1. CaHgI2 (R-3m, No. 166): LDA computed electronic band gap 3.46 eV
2. YMnSiN (P4/nmm, No. 129), (100) facet, film thickness 7.2 Å: HSE06 computed electronic band gap 0.00 eV
3. Mg2CuAs2O8 (P-1), (001) surface, 18.6 Å film: r²SCAN+D3(BJ)-ATM computed electronic band gap 1.78 eV
4. YIr2B2 (Fddd, No. 70), (010) facet, film thickness 9.2 Å: r²SCAN+SOC computed electronic band gap 0.00 eV
5. Bi2Sb2Te3 (R-3m, No. 166), (11-20) facet, film thickness 10.9 Å: r2SCAN computed electronic band gap 0.00 eV
6. Pt5NiGeSi2 (I-4m2, No. 119), (100) facet, film thickness 3.9 Å: PBEsol computed electronic band gap 0.00 eV
7. Ra2SrPtO6 (Fm-3m, No. 225): mBEEF computed electronic band gap 0.00 eV
8. YbRu2Si2 (I4/mmm): HSEsol computed electronic band gap 0.00 eV